Computed values

| Formula | Case | Functional | Remark | Result |
|---|---|---|---|---|
| Ga2O3 (amorphous) | O atom (bonded to 3 Ga; 2.88 Å from the defect) at interstitial H (charge -1; as a hydroxyl; nearest metals Ga at 2.5 Å, Ga at 2.6 Å, Ga at 2.9 Å, Ga at 3.2 Å and Ga at 3.2 Å) | DFT-r2SCAN | such values missed their lab check; a learned potential made the glass; it may ionize in a larger cell; metals trap two of the electrons | quadrupole coupling C_Q of ¹⁷O 5.00 MHz; field-gradient asymmetry η 0.23 |
| β-phase Si3N4 (0001) surface with areal densities of 6.0 NH2/nm² and 6.0 NH/nm² | band of the antisymmetric Si-N stretch of NH2 bonded to two Si (mixed with the bend of NH bonded to two Si; 2 modes per cell) at the reacting site after the step N-MoF5* + NH3 → N-MoF4(NH2)* + HF (earlier: MoF6 binds at N-H and loses F as HF; one surface proton had also moved), supercell cross-section 1.5 nm² | rev-vdW-DF2 | not checked against measurements; the product may have lower forms; less sure, as it couples to atoms that were held | infrared intensity (per cell, field normal to the surface) 5.2 km/mol |